[HSEsol] Mg3RhGa2 (No. 71) (remark: doubtful: it relaxed to a cell whose proportions differ from the given one's by over 8%): average volume per atom = 17.6 Å^3/atom
[r2SCAN] K3HCl2 (No. 164), -0.75% uniaxial strain parallel to [11-20]: calculated smallest valence-to-conduction band gap at the same k-point = 4.721 eV